trigonal TiSnS₄ (P3m1), neutral S self-interstitial (Sᵢ), supercell of 24 atoms by PBE+D3(BJ) => largest shift of a host atom 1.091 Å
orthorhombic SnSi₅(010) surface (Imm2), H-terminated 5.9 Å slab by WC => calculated band gap 1.14 eV
r-BN (R3m), sheet, 5 layers by LDA => mean electron effective mass 0.48 m_e
trigonal CsKBr₂(112̄0) surface (P3̄m1), d_slab = 4.7 Å by HSE06@PBE => calculated smallest direct gap 5.448 eV
argutite (GeO₂), F replacing O (F_O), site fraction 1/16 by PBE (remark: doubtful: it includes the strain energy of another functional's geometry) => substitution energy 0.39 eV
orthorhombic InGaAl₁₀As₁₂ (Amm2) by HSE06+D3(BJ)-ATM (remark: doubtful: it includes the strain energy of another functional's geometry) => energy of mixing from GaAl5As6 and InAl5As6 in the Pmm2 structure 0.584 meV/atom
trigonal La₃Sc₂GaTe₉ (P31m) by PBE+D3(BJ) => mean electron effective mass 0.60 m_e
MgSnAs2 (R3m), Cu substituting for Mg, 1 in 7 by PBEsol => substitution energy 1.32 eV